Relaxed structures from a DFT study of the aqueous cleavage of the Si-O bond of Si(OH)2F-OSi(OH)3 (a cluster model of SiO2) by F⁻; 2 further explicit waters

They can include metastable forms and fragments. Learned potentials proposed many of the starting structures.

The reactants' complex (2 F, 9 H, 8 O and 2 Si atoms, charge -1, singlet), relaxed in B3LYP-D4 in a continuum of water:
21
pbc="F F F"
O 0.879 1.296 -1.653
Si 1.103 1.674 -0.08
O 1.682 3.2 -0.001
O 2.209 0.763 0.68
O -0.336 1.554 0.698
Si -1.555 0.626 1.224
O -2.472 0.104 -0.011
O -1.036 -0.531 2.223
F -2.54 1.558 2.088
F 1.246 -1.4 1.616
O 0.625 -2.673 -0.565
O -0.789 -0.838 -1.895
H 0.286 0.527 -1.853
H 1.283 3.877 -0.567
H 1.891 -0.109 1.07
H -1.977 -0.287 -0.779
H -0.118 -0.921 2.037
H 0.106 -3.449 -0.304
H 0.872 -2.223 0.291
H -1.069 -1.162 -2.764
H -0.29 -1.586 -1.457

The products' complex (2 F, 9 H, 8 O and 2 Si atoms, charge -1, singlet), relaxed in B3LYP-D4 in a continuum of water:
21
pbc="F F F"
O -1.035 -1.951 0.559
Si 0.102 -2.31 -0.57
O 1.604 -2.158 0.044
O -0.013 -3.894 -0.977
O -0.13 -1.418 -1.92
Si -0.544 2.085 -0.143
O 0.758 1.914 0.907
O -1.841 3.051 0.273
F 0.197 3.422 -0.914
F -1.277 0.716 0.628
O -0.558 1.213 -1.585
O 1.839 -0.327 1.979
H -1.213 -0.992 0.675
H 1.721 -1.494 0.78
H -0.777 -4.176 -1.502
H 1.457 2.57 0.771
H -2.528 2.586 0.77
H -0.177 1.698 -2.332
H 1.405 0.49 1.62
H 1.308 -0.578 2.749
H -0.297 -0.445 -1.811

An intermediate (2 F, 9 H, 8 O and 2 Si atoms, charge -1, singlet), relaxed in B3LYP-D4 in a continuum of water:
21
pbc="F F F"
O 2.315 -0.21 0.88
Si 1.353 -1.187 -0.01
O 1.739 -2.745 0.363
O 1.678 -1.074 -1.605
O -0.22 -0.918 0.308
Si -1.308 0.337 0.165
O -2.14 0.478 -1.296
O -1.449 1.401 1.466
F -2.574 -0.637 0.806
F -0.127 1.391 -0.48
O 1.154 1.76 2.346
O -0.332 -0.28 -3.248
H 1.899 0.523 1.405
H 1.82 -2.966 1.303
H 0.963 -0.756 -2.216
H -2.963 -0.031 -1.322
H -2.089 1.115 2.134
H 1.205 1.553 3.291
H 0.194 1.705 2.122
H -0.081 0.493 -3.777
H -1.035 0.046 -2.636
